With HSE, we obtain for a Ga-site vacancy close to the interface of SiO2 on the polar Al0.25Ga0.75N faces (5.8 Å into the Al0.25Ga0.75N from interface 1, the metal face, (0001), of Al0.25Ga0.75N against SiO2, at a site bonded to 4 N) (remark: one site in one model; the defect moves or rebonds away from this site; this method missed its lab check) an isotropic N-14 hyperfine coupling of the atom with the most spin (charge state +2) of 53.1 MHz. With ωB97M-V/C-PCM//B3LYP-D4, we obtain for Si–As bond cleavage in SiH2(OH)–AsH2 (cluster model of As-doped Si) by aqueous NH2O⁻ (3 further explicit waters, etchant at 1 mol/L, associative path) (remark: this method missed its lab check) a Gibbs energy of the reactant complex relative to the separated reactants (25 °C) of -30.4 kJ/mol, a Gibbs energy of the first transition state relative to the separated reactants (Si-O forms, 25 °C) of 8.7 kJ/mol, a Gibbs energy of the first intermediate relative to the separated reactants (adduct, 25 °C) of -14.1 kJ/mol, a Gibbs energy of the second intermediate relative to the separated reactants (with the bond broken and a new group on the center, 25 °C) of -51.1 kJ/mol, a Gibbs energy of the third transition state relative to the separated reactants (H transfer, 25 °C) of -35.0 kJ/mol and a Gibbs energy of the product complex relative to the separated reactants (25 °C) of -76.2 kJ/mol. With HSE06-D3(BJ) on r2SCAN+rVV10 geometries, we obtain for a SnS2-supported PtSSe layer (Se-Pt-S upward) in AbC BaC registry (sites lettered from the bottom, anions in capitals, strained to a common lattice) (remark: not checked against measurements; sensitive to the layer spacing, which this method didn't relax) an energy relative to AbC AcB stacking of 12.31 meV per unit cell. With r2SCAN+rVV10, we obtain for (Ca, Sn) co-doped layered hexagonal AlN with 16.7% Ca and 16.7% Sn on the cation sites, layers held flat (stress-free, one quasi-random Al32Ca8Sn8N48 cell) an effective coordination number of Al of 4.2, a mean bond length of Al of 1.966 Å, an effective coordination number of Ca of 4.8, a mean bond length of Ca of 2.265 Å, an effective coordination number of Sn of 4.6 and a mean bond length of Sn of 2.104 Å. With RPBE ΔSCF on r2SCAN+rVV10 geometries, we obtain for a surface Ir atom (bonded to 9 Ir, and to P of the adsorbate; 1.0 Å below the adsorbate-free surface's top heavy atom) beside intact adsorbed PCl3 on (111) surface of iridium with 25% of its fcc hollows occupied by oxygen in a 2×2 superstructure (coverage 0.98 per nm²) (remark: its lab check passed, but had no case like this; at best metastable, as a reacted form is lower) a core-level Ir 4f7/2 binding energy (from the Fermi level, calibrated to one measured line) of 60.66 eV and a core-level Ir 4f7/2 binding-energy shift (relative to the substrate's own line) of -0.15 eV. With r²SCAN, we obtain for an O atom (neighbours Ga at 1.92 Å (which has 4 O), Zn at 1.95 Å (4 O), Ga at 2.00 Å (5 O), Ga at 2.01 Å (4 O); 2.87 Å from the defect) at an O vacancy (charge 0; the missing O was bonded to 2 Ga; nearest metals Ga at 1.7 Å, Ga at 1.7 Å, Zn at 2.7 Å, Ga at 2.9 Å and Zn at 3.1 Å) in amorphous 1:4:1 indium-gallium-zinc oxide (remark: not checked against measurements; a learned potential made the glass; with the core hole its sign may differ) an initial-state O 1s binding-energy shift (relative to its element's mean in the defect-free film) of 0.72 eV and an initial-state O 1s binding-energy shift (relative to the same atom without the defect) of 0.40 eV. Calculations on the reaction La-O + H2 → La-H + H-O of one molecule with one La-O bond in non-crystalline La2O3 (at one 2.31 Å bond picked as typical, with the attacked La bonded to 5 O, and the leaving O to 4 La at angles of 98°, 103° and 124° to the bond) with transition-state theory on r2SCAN+rVV10 (remark: not checked against measurements; a learned potential made the glass; other bonds change too; may be several orders of magnitude too high; the search is unsure in glasses with a metal; the attacked bond doesn't fully break; no tunnelling or back reaction) yield a log10 of the rate constant in s⁻¹ (once the molecule is beside the bond, 25 °C) of 10.0 and a log10 of the rate per bond in s⁻¹ (in equilibrium with the gas at 1 bar, 25 °C) of -7.9. With HSE06 ΔSCF, we obtain for an O atom (bonded to 1 Zn at 1.93 Å and 2 In at 2.06 Å; 2.7 Å from the defect's centre; 2.8 Å into the amorphous InGaZnO4 from the interface) at a Ga vacancy with added H (charge -2; 1.1 Å into the amorphous InGaZnO4 from the interface) in a stack of a-SiO2-coated a-InGaZnO4 (model structure 2) (remark: atoms' shifts narrowly missed their lab check; one small model of the interface; includes a wider rearrangement of the stack; atoms move off their sites) a core-level O 1s binding-energy shift (relative to the same atom without the defect) of -0.67 eV.